{"formula": "Ba2Pt6GaAs", "sg": "#166", "case": "Ba_i^{0} defect, 30-atom cell, μi = μi(pure element)", "xc": "r²SCAN+SOC", "remark": "doubtful: it includes the strain energy of another functional's geometry", "ΔEf [eV]": 1.55}
{"formula": "Fe4PtPd3", "sg": "#65", "case": "Pd_Fe^{0} defect, 32-atom cell, μi = μi(pure element)", "xc": "r²SCAN", "ΔEf [eV]": 0.02}
{"formula": "Sc3RuCoGa4", "sg": "P3", "case": "neutral Co interstitial, 27-atom cell, from the pure elements", "xc": "r²SCAN", "ΔEf [eV]": 1.93}
{"formula": "CaMgY2", "sg": "P4mm", "case": "neutral Y vacancy (next to 4 Mg and 8 Y), 32-atom cell, from the pure elements", "xc": "PBEsol", "ΔEf [eV]": 2.02}
{"formula": "Pd13Tl9", "sg": "#164", "case": "Pd_i^{0} defect, 44-site supercell, μ_Tl at the Tl-rich limit", "xc": "LDA", "remark": "doubtful: it includes the strain energy of another functional's geometry", "ΔEf [eV]": 0.74}
{"formula": "Sb2SSeTe", "sg": "P1", "case": "neutral S vacancy (site 1 of 3), 30-atom cell, from the pure elements", "xc": "MACE-MPA-0+D3(BJ) (machine-learned potential)", "ΔEf [eV]": 1.17}
{"formula": "Pt3Pd3Ge2Si", "sg": "#143", "case": "V_Ge^{0} defect (3-fold site), 27-atom cell, μi = μi(pure element)", "xc": "optB88-vdW", "remark": "doubtful: it includes the strain energy of another functional's geometry", "ΔEf [eV]": 1.73}
{"formula": "TaW7", "sg": "#115", "case": "V_W^{0} defect (site 3 of 3), 32-site supercell, μ_W at the W-rich limit", "xc": "PET-OMat-S (machine-learned potential)", "ΔEf [eV]": 3.53}
{"formula": "Hg4S3Se", "sg": "P3m1", "case": "neutral Hg interstitial, 48-atom cell, from the pure elements", "xc": "PBEsol", "ΔEf [eV]": 1.33}
{"formula": "Y2Ru3Cu", "sg": "R-3m", "case": "neutral Y-on-Cu antisite, 24-atom cell, from the pure elements", "xc": "PBEsol", "ΔEf [eV]": 1.88}
{"formula": "Ba2Bi", "sg": "I4/mmm", "case": "neutral Ba vacancy (8-fold site), 30-atom cell, Bi-rich", "xc": "r²SCAN", "ΔEf [eV]": -1.22}
{"formula": "Pb3SnS3Se", "sg": "#8", "case": "Se_Sn^{0} defect (next to 3 S and 3 Se), 48-atom cell, μi = μi(pure element)", "xc": "r²SCAN", "remark": "doubtful: it includes the strain energy of another functional's geometry", "ΔEf [eV]": 1.45}
{"formula": "RbKSr2I6", "sg": "R3", "case": "neutral Sr vacancy (site 2 of 2), 30-atom cell, from the pure elements", "xc": "PBEsol", "ΔEf [eV]": 7.09}
{"formula": "Hf2TiTe6", "sg": "#164", "case": "V_Te^{0} defect (site 1 of 3), 36-atom cell, μi = μi(pure element)", "xc": "PET-OMat-S (machine-learned potential)", "remark": "doubtful: it includes the strain energy of another functional's geometry", "ΔEf [eV]": 2.70}
{"formula": "Hf5In3", "sg": "Cmmm", "case": "neutral Hf vacancy (site 1 of 3), 32-atom cell, In-rich", "xc": "PET-OMat-S (machine-learned potential)", "ΔEf [eV]": 1.57}
{"formula": "MgSc2SnN4", "sg": "#25", "case": "V_Sc^{0} defect (site 2 of 2), 32-atom cell, μi = μi(pure element)", "xc": "PBEsol", "ΔEf [eV]": 9.98}
{"formula": "Hf2Fe3Sn", "sg": "#194", "case": "Sn_Hf^{0} defect, 36-atom cell, μi = μi(pure element)", "xc": "r²SCAN+rVV10", "ΔEf [eV]": 1.06}
{"formula": "Ba2Ti5O9", "sg": "#123", "case": "H_i^{0} defect, 32-atom cell, μi = μi(pure element)", "xc": "r²SCAN", "ΔEf [eV]": -0.77}
{"formula": "Ta6WC7", "sg": "#12", "case": "V_C^{0} defect (site 3 of 4), 56-atom cell, μi = μi(pure element)", "xc": "PBEsol", "remark": "doubtful", "ΔEf [eV]": 0.23}
{"formula": "Ba2YAuO6", "sg": "Fm-3m", "case": "neutral Y vacancy, 40-atom cell, from the pure elements", "xc": "r²SCAN", "ΔEf [eV]": 13.25}
{"formula": "In6P2As3Sb", "sg": "#25", "case": "V_In^{0} defect (site 4 of 4), 24-atom cell, μi = μi(pure element)", "xc": "r²SCAN+D3(BJ)", "remark": "doubtful", "ΔEf [eV]": 3.01}
{"formula": "Ba3NbTi2O9", "sg": "#164", "case": "V_Ba^{0} defect (site 2 of 2), 30-atom cell, μi = μi(pure element)", "xc": "MACE-MPA-0 (machine-learned potential)", "ΔEf [eV]": 3.95}
{"formula": "In3N2P", "sg": "R3", "case": "neutral P vacancy (site 1 of 2), 24-atom cell, from the pure elements", "xc": "PBEsol", "ΔEf [eV]": 1.45}
{"formula": "MgCd5STe5", "sg": "#156", "case": "V_Te^{0} defect (site 4 of 5), 36-atom cell, μi = μi(pure element)", "xc": "PBEsol", "ΔEf [eV]": 2.55}